First-principles data

Compound  Space group  System  Functional  Remark  Result
beta-trisilicon tetranitride  No. 176  (H_i + H_i) complex, spin magnetic moments of 1 and 0 μB in charge states -1 and -2, respectively, metastable in charge state -2  DD-r2SCAN  one charge is never the lowest (negative U); a lower electronic state was found; the pair isn't bound at some charges; such values missed their lab check  relaxation energy (charge -1, from the geometry of charge -2) 2.12 eV; Huang Rhys factor (charge -1, from the geometry of charge -2) 41; effective phonon energy (charge -1, along the -1/-2 configuration coordinate) 49 meV; relaxation energy (charge -2, from the geometry of charge -1) 1.58 eV; Huang Rhys factor (charge -2, from the geometry of charge -1) 27; effective phonon energy (charge -2, along the -1/-2 configuration coordinate) 54 meV
alpha-quartz silicon(IV) oxide  -  (Va_O + Va_O) complex, spin magnetic moments of 0 and 1 μB in charge states 0 and -1, respectively, metastable in charge state 0  r2SCAN  from an extrapolated curve; such values missed their lab check  relaxation energy (charge -1, from the geometry of charge 0) 1.34 eV; Huang Rhys factor (charge -1, from the geometry of charge 0) 41
monoclinic HfO2  P21/c  Sc on Hf's site next to a vacancy of O, on the O site with 4 Hf neighbours at a mean 2.20 Å, net spin 0 μB at charge -1 and 1 μB at charge -2  DD-r2SCAN  the pair isn't bound at some charges; from an extrapolated curve; such values missed their lab check  relaxation energy (charge -2, from the geometry of charge -1) 0.72 eV; Huang Rhys factor (charge -2, from the geometry of charge -1) 19
rutile GeO2  P42/mnm  Os on Ge's site, net spin 0 μB at charge +2 and 1 μB at charge +1  DD-r2SCAN  a lower electronic state was found; such values missed their lab check  relaxation energy (charge +2, from the geometry of charge +1) 0.82 eV; Huang Rhys factor (charge +2, from the geometry of charge +1) 11; effective phonon energy (charge +2, along the +2/+1 configuration coordinate) 69 meV; relaxation energy (charge +1, from the geometry of charge +2) 0.84 eV; Huang Rhys factor (charge +1, from the geometry of charge +2) 11; effective phonon energy (charge +1, along the +2/+1 configuration coordinate) 70 meV
α-aluminium oxide  No. 167  (Va_O + Va_O) complex, total magnetic moment 0 μB for q = 0 and 1 μB for q = -1  r2SCAN  such values missed their lab check  relaxation energy (charge 0, from the geometry of charge -1) 1.24 eV; Huang Rhys factor (charge 0, from the geometry of charge -1) 25; effective phonon energy (charge 0, along the 0/-1 configuration coordinate) 39 meV; relaxation energy (charge -1, from the geometry of charge 0) 1.04 eV; Huang Rhys factor (charge -1, from the geometry of charge 0) 23; effective phonon energy (charge -1, along the 0/-1 configuration coordinate) 33 meV
4H-carborundum  -  (P_C + H_i) complex, quasi-cubic (k) C site, total magnetic moment 1 μB for q = +1 and 0 μB for q = 0, metastable configuration for q = +1  HSE06  one charge is never the lowest (negative U); such values missed their lab check  relaxation energy (charge +1, from the geometry of charge 0) 0.46 eV; Huang Rhys factor (charge +1, from the geometry of charge 0) 6.9; effective phonon energy (charge +1, along the +1/0 configuration coordinate) 61 meV; relaxation energy (charge 0, from the geometry of charge +1) 0.74 eV; Huang Rhys factor (charge 0, from the geometry of charge +1) 8.7; effective phonon energy (charge 0, along the +1/0 configuration coordinate) 82 meV
elemental silicon-I  -  Tc_Si, total magnetic moment 1 μB for q = 0 and 0 μB for q = -1  r2SCAN  such values missed their lab check  relaxation energy (charge 0, from the geometry of charge -1) 0.05 eV; Huang Rhys factor (charge 0, from the geometry of charge -1) 1.5; effective phonon energy (charge 0, along the 0/-1 configuration coordinate) 35 meV; relaxation energy (charge -1, from the geometry of charge 0) 0.06 eV; Huang Rhys factor (charge -1, from the geometry of charge 0) 1.5; effective phonon energy (charge -1, along the 0/-1 configuration coordinate) 37 meV
wurtzite gallium mononitride  No. 186  (Ge_Ga + Va_Ga) complex, total magnetic moment 3 μB for q = +1 and 2 μB for q = 0  HISS  the spin is unsure; such values missed their lab check  relaxation energy (charge +1, from the geometry of charge 0) 0.71 eV; Huang Rhys factor (charge +1, from the geometry of charge 0) 17; effective phonon energy (charge +1, along the +1/0 configuration coordinate) 37 meV; relaxation energy (charge 0, from the geometry of charge +1) 0.72 eV; Huang Rhys factor (charge 0, from the geometry of charge +1) 17; effective phonon energy (charge 0, along the +1/0 configuration coordinate) 39 meV
wurtzite ZnO  P63mc  Cu on Zn's site next to a vacancy of Zn, net spin 2 μB at charge -1 and 1 μB at charge -2, in a metastable form at charge -1  r2SCAN  such values missed their lab check  relaxation energy (charge -1, from the geometry of charge -2) 0.37 eV; Huang Rhys factor (charge -1, from the geometry of charge -2) 10; effective phonon energy (charge -1, along the -1/-2 configuration coordinate) 23 meV; relaxation energy (charge -2, from the geometry of charge -1) 0.45 eV; Huang Rhys factor (charge -2, from the geometry of charge -1) 13; effective phonon energy (charge -2, along the -1/-2 configuration coordinate) 25 meV
wurtzite aluminium nitride  No. 186  Mo_Al, spin magnetic moments of 3 and 4 μB in charge states 0 and -1, respectively, metastable in charge state 0  r2SCAN  such values missed their lab check  relaxation energy (charge 0, from the geometry of charge -1) 0.74 eV; Huang Rhys factor (charge 0, from the geometry of charge -1) 20; effective phonon energy (charge 0, along the 0/-1 configuration coordinate) 30 meV; relaxation energy (charge -1, from the geometry of charge 0) 0.68 eV; Huang Rhys factor (charge -1, from the geometry of charge 0) 17; effective phonon energy (charge -1, along the 0/-1 configuration coordinate) 31 meV
rutile titanium(IV) oxide  No. 136  Pt_Ti, total magnetic moment 0 μB for q = 0 and 1 μB for q = -1  HISS  depends on the cell's size; such values missed their lab check  relaxation energy (charge 0, from the geometry of charge -1) 1.14 eV; Huang Rhys factor (charge 0, from the geometry of charge -1) 15; effective phonon energy (charge 0, along the 0/-1 configuration coordinate) 71 meV; effective phonon energy (charge -1, along the 0/-1 configuration coordinate) 60 meV
cassiterite (tin(IV) oxide)  -  Mo_Sn, total magnetic moment 0 μB for q = +2 and 1 μB for q = +1  DD-r2SCAN  such values missed their lab check  relaxation energy (charge +2, from the geometry of charge +1) 0.92 eV; Huang Rhys factor (charge +2, from the geometry of charge +1) 20; effective phonon energy (charge +2, along the +2/+1 configuration coordinate) 39 meV; relaxation energy (charge +1, from the geometry of charge +2) 0.95 eV; Huang Rhys factor (charge +1, from the geometry of charge +2) 21; effective phonon energy (charge +1, along the +2/+1 configuration coordinate) 39 meV
monoclinic ZrO2  P21/c  C on O's site, on the O site with 3 Zr neighbours at a mean 2.09 Å, net spin 1 μB at charge +5 and 0 μB at charge +4, in a metastable form at charge +5  DD-r2SCAN  it has rearranged away from the named sites; one charge is never the lowest (negative U); such values missed their lab check  relaxation energy (charge +5, from the geometry of charge +4) 2.05 eV; relaxation energy (charge +4, from the geometry of charge +5) 1.85 eV
indium gallium zinc oxide  No. 10  (N_O + Si_Ga) complex, no cation disorder, O site with first shell of 2 Ga + 2 Zn at mean distance 2.03 Å, net spin moment 1 μB in charge state +3 and 0 μB in charge state +2  r2SCAN  the pair isn't bound at some charges; one charge would lose its carrier to a band; from an extrapolated curve; such values missed their lab check  relaxation energy (charge +3, from the geometry of charge +2) 1.09 eV; Huang Rhys factor (charge +3, from the geometry of charge +2) 33
ordered Hf0.5Zr0.5O2  No. 7  Rh_Hf, spin magnetic moments of 1 and 0 μB in charge states -2 and -3, respectively, metastable in charge state -3  HISS  a lower electronic state was found; such values missed their lab check  relaxation energy (charge -2, from the geometry of charge -3) 1.39 eV; relaxation energy (charge -3, from the geometry of charge -2) 1.41 eV
cubic yttrium(III) oxide  -  Ge_Y, yttrium site having 6 oxygen neighbours, mean distance 2.28 Å, excess of spin-up over spin-down worth 0 μB at charge -1 and 1 μB at charge -2, charge -1 relaxed to a metastable form  HSE06  from an extrapolated curve; such values missed their lab check  relaxation energy (charge -2, from the geometry of charge -1) 1.62 eV